- Sb3AsS2Se4 (Cm): SCAN0 (remark: doubtful: it includes the strain energy of another functional's geometry) formation energy referenced to the R-3m phases of Sb2SSe2 and As2SSe2 0.285 meV/atom